DFT results

DFT-r2SCAN run on Pb3Zn3PoO6(PO4)2 in P321 finished: 3p-projected electron count per P site in the occupied bands = 1.0, phosphorus 3p band centre (filled states only, valence band top at zero) = -4.98 eV, 6p-projected electron count per Po site in the occupied bands = 1.3, polonium 6p band centre (filled states only, valence band top at zero) = -4.60 eV, 2p-projected electron count per O site in the occupied bands = 5.1, oxygen 2p band centre (filled states only, valence band top at zero) = -2.51 eV
r2SCAN+rVV10 run on InSbTe3 in P2_1/m finished: 5s-projected electron count per Te site in the occupied bands = 1.8, occupied Te 5s band center relative to the Fermi level = -11.06 eV, 5p-projected electron count per Te site in the occupied bands = 4.3, occupied Te 5p band center relative to the Fermi level = -2.55 eV
DFT-r2SCAN run on uranium tungsten boride (UWB4) in Cmmm finished: 6d-projected electron count per U site in the occupied bands = 2.7, occupied U 6d band center relative to the Fermi level = -4.40 eV, 5f-projected electron count per U site in the occupied bands = 2.8, occupied U 5f band center relative to the Fermi level = -1.17 eV, 5d-projected electron count per W site in the occupied bands = 4.7, occupied W 5d band center relative to the Fermi level = -3.61 eV
DFT-r2SCAN run on nickel hafnium antimonide (Ni2HfSb) in P6_3/mmc finished: 3d-projected electron count per Ni site in the occupied bands = 8.9, occupied Ni 3d band center relative to the Fermi level = -2.17 eV, 5d-projected electron count per Hf site in the occupied bands = 3.2, occupied Hf 5d band center relative to the Fermi level = -2.82 eV, 5s-projected electron count per Sb site in the occupied bands = 1.5, occupied Sb 5s band center relative to the Fermi level = -10.93 eV
DFT-r2SCAN run on Ba6Ag5In intermetallic in Immm finished: 5p-projected electron count per Ba site in the occupied bands = 6.0, occupied Ba 5p band center relative to the Fermi level = -14.31 eV, 4d-projected electron count per Ag site in the occupied bands = 9.9, occupied Ag 4d band center relative to the Fermi level = -4.79 eV, 5s-projected electron count per In site in the occupied bands = 1.7, occupied In 5s band center relative to the Fermi level = -4.99 eV
r2SCAN+rVV10 run on Na3Pa2PuTe6 in C2/m finished: 5s-projected electron count per Te site in the occupied bands = 1.6, tellurium 5s band centre (filled states only, valence band top at zero) = -11.48 eV, 5p-projected electron count per Te site in the occupied bands = 4.5, tellurium 5p band centre (filled states only, valence band top at zero) = -3.11 eV
r2SCAN+U run on bismuth cobalt rhodium oxide (Bi2CoRhO6) in P2_1/c finished: 6s-projected electron count per Bi site in the occupied bands = 1.8, occupied Bi 6s band center relative to the Fermi level = -9.02 eV, 6p-projected electron count per Bi site in the occupied bands = 1.3, occupied Bi 6p band center relative to the Fermi level = -4.65 eV, 3d-projected electron count per Co site in the occupied bands = 7.2, occupied Co 3d band center relative to the Fermi level = -3.48 eV
DFT-r2SCAN run on VMoRu intermetallic in P4/nmm finished: 3d-projected electron count per V site in the occupied bands = 3.8, occupied V 3d band center relative to the Fermi level = -2.48 eV, 4d-projected electron count per Mo site in the occupied bands = 5.2, occupied Mo 4d band center relative to the Fermi level = -2.74 eV, 4d-projected electron count per Ru site in the occupied bands = 7.3, occupied Ru 4d band center relative to the Fermi level = -3.04 eV
DFT-r2SCAN run on manganese tin germanide (Mn3Sn2Ge) in P6/mmm finished: 3d-projected electron count per Mn site in the occupied bands = 5.8, occupied Mn 3d band center relative to the Fermi level = -2.19 eV, 5s-projected electron count per Sn site in the occupied bands = 1.4, occupied Sn 5s band center relative to the Fermi level = -7.96 eV, 5p-projected electron count per Sn site in the occupied bands = 2.9, occupied Sn 5p band center relative to the Fermi level = -3.52 eV
DFT-r2SCAN run on SrCa2Au2 in Cmc21 finished: 5d-projected electron count per Au site in the occupied bands = 9.9, occupied Au 5d band center relative to the Fermi level = -4.78 eV
DFT-r2SCAN run on cesium palladium gold oxide (Cs2PdAuO4) in Amm2 finished: 2p-projected electron count per O site in the occupied bands = 5.0, oxygen 2p band centre (filled states only, valence band top at zero) = -3.11 eV
r2SCAN+rVV10 run on RbAtBr4 in C2/c finished: 4p-projected electron count per Rb site in the occupied bands = 6.0, rubidium 4p band centre (filled states only, valence band top at zero) = -9.72 eV, 6p-projected electron count per At site in the occupied bands = 4.0, 4p-projected electron count per Br site in the occupied bands = 5.4, bromine 4p band centre (filled states only, valence band top at zero) = -1.66 eV
DFT-r2SCAN run on LaCrO4F in C2/m finished: 5d-projected electron count per La site in the occupied bands = 1.0, lanthanum 5d band centre (filled states only, valence band top at zero) = -2.76 eV, 4f-projected electron count per La site in the occupied bands = 0.2, lanthanum 4f band centre (filled states only, valence band top at zero) = -1.82 eV, 3d-projected electron count per Cr site in the occupied bands = 3.8, chromium 3d band centre (filled states only, valence band top at zero) = -3.58 eV
r2SCAN+rVV10 run on calcium lanthanum gold selenide (CaLaAuSe3) in Cmcm finished: 5d-projected electron count per La site in the occupied bands = 1.9, 4f-projected electron count per La site in the occupied bands = 0.2, lanthanum 4f band centre (filled states only, valence band top at zero) = -1.37 eV, 5d-projected electron count per Au site in the occupied bands = 9.6, gold 5d band centre (filled states only, valence band top at zero) = -3.87 eV, 4p-projected electron count per Se site in the occupied bands = 4.9
r2SCAN+U run on VOF in Pmn2_1 finished: 3d-projected electron count per V site in the occupied bands = 3.1, vanadium 3d band centre (filled states only, valence band top at zero) = -2.68 eV, 2p-projected electron count per O site in the occupied bands = 5.0, oxygen 2p band centre (filled states only, valence band top at zero) = -4.47 eV, 2p-projected electron count per F site in the occupied bands = 5.6, fluorine 2p band centre (filled states only, valence band top at zero) = -6.73 eV
DFT-r2SCAN run on Au2InGa3 intermetallic in P-4m2 finished: 5d-projected electron count per Au site in the occupied bands = 9.5, occupied Au 5d band center relative to the Fermi level = -5.61 eV, 5s-projected electron count per In site in the occupied bands = 1.1, occupied In 5s band center relative to the Fermi level = -5.83 eV, 5p-projected electron count per In site in the occupied bands = 2.0, occupied In 5p band center relative to the Fermi level = -4.04 eV
DFT-r2SCAN run on HfPd4Pt4 intermetallic in I4/mmm finished: 5d-projected electron count per Hf site in the occupied bands = 2.8, occupied Hf 5d band center relative to the Fermi level = -3.57 eV, 4d-projected electron count per Pd site in the occupied bands = 9.3, occupied Pd 4d band center relative to the Fermi level = -2.79 eV, 5d-projected electron count per Pt site in the occupied bands = 9.0, occupied Pt 5d band center relative to the Fermi level = -3.16 eV
DFT-r2SCAN run on Sr5PtAg2 intermetallic in C2/c finished: 5d-projected electron count per Pt site in the occupied bands = 9.6, occupied Pt 5d band center relative to the Fermi level = -2.88 eV, 4d-projected electron count per Ag site in the occupied bands = 9.9, occupied Ag 4d band center relative to the Fermi level = -4.92 eV
r2SCAN+U run on BaVO(H2PO4)(PO4)·H2O in P2_1/c finished: 5p-projected electron count per Ba site in the occupied bands = 6.0, barium 5p band centre (filled states only, valence band top at zero) = -11.61 eV, 3d-projected electron count per V site in the occupied bands = 3.0, vanadium 3d band centre (filled states only, valence band top at zero) = -3.34 eV, 1s-projected electron count per H site in the occupied bands = 0.4, hydrogen 1s band centre (filled states only, valence band top at zero) = -8.44 eV
DFT-r2SCAN run on pyrochlore Sn2Ta2O7 finished: 5s-projected electron count per Sn site in the occupied bands = 1.8, tin 5s band centre (filled states only, valence band top at zero) = -4.44 eV, 5p-projected electron count per Sn site in the occupied bands = 0.9, tin 5p band centre (filled states only, valence band top at zero) = -4.71 eV, 5d-projected electron count per Ta site in the occupied bands = 2.3, tantalum 5d band centre (filled states only, valence band top at zero) = -6.09 eV
DFT-r2SCAN run on Sr2BeSi2O7 in P-42_1m finished: 3p-projected electron count per Si site in the occupied bands = 0.9, silicon 3p band centre (filled states only, valence band top at zero) = -3.74 eV, 2p-projected electron count per O site in the occupied bands = 5.2, oxygen 2p band centre (filled states only, valence band top at zero) = -2.13 eV
r2SCAN+U run on Ni2(OH)3Cl in R-3m finished: 3p-projected electron count per Cl site in the occupied bands = 5.6, chlorine 3p band centre (filled states only, valence band top at zero) = -3.20 eV
DFT-r2SCAN run on Mg3Pd3Zn2 in Immm finished: 4d-projected electron count per Pd site in the occupied bands = 9.6, occupied Pd 4d band center relative to the Fermi level = -3.32 eV, 3d-projected electron count per Zn site in the occupied bands = 10, occupied Zn 3d band center relative to the Fermi level = -7.64 eV
DFT-r2SCAN run on Pt3Au2Ga8 intermetallic in Cmmm finished: 4p-projected electron count per Ga site in the occupied bands = 2.0, occupied Ga 4p band center relative to the Fermi level = -4.43 eV